When Pt2CdGa in P4/mmm is calculated with PET-OMAD-S (machine-learned potential), the elastic stiffness constant C44 is 49.23 GPa, the ν (Hill average) is 0.375, the polycrystalline longitudinal sound velocity is 3.810 km/s, the v_t (polycrystal) is 1.705 km/s and the Debye temperature from elastic constants is 229.2 K.